double perovskite Sr2ScSbO6 (space group P2_1/c), nitrogen on the oxygen site, site 4e at 0.31 0.23 0.03
functional: r2SCAN with HSE06 band edges
(+/0) donor level above the valence band: 1.47 eV
(+/0) donor level below the conduction band: 4.23 eV
(0/−) acceptor level above the valence band: 2.30 eV
(0/−) acceptor level below the conduction band: 3.41 eV

cubic ordered Ga0.75Al0.25Sb (space group P-43m), silicon on the aluminum site
functional: HSE06
(+/0) donor level above the valence band: 1.05 eV
(+/0) donor level below the conduction band: 0.01 eV